First-principles data

Compound  Symmetry  Case  Theory  Remark  Hf-177 isotropic HFCC [MHz]  Axial part (A∥ − A_iso)/2 of the ¹⁷⁷Hf hyperfine tensor [MHz]
monoclinic hafnium dioxide  P21/c  hydrogen interstitial neighboring magnesium at the hafnium position, charge 0, spin 1/2, about C1 symmetry, nucleus: Hf with 7 O at 2.06 to 2.17 Å, 2.06 Å from the atom with the most spin  DD-PBE0 on HSE06 geometries  this charge is never the stable one; the isotropic part lacks core polarization  -22.7  0.71